DFT results

According to hybrid DFT (HSE06), Sn3S3Se2Te (No. 156) (at the lattice parameters of Zr3S3Se2Te) has a theoretical VBM–CBM gap of 0.00 eV.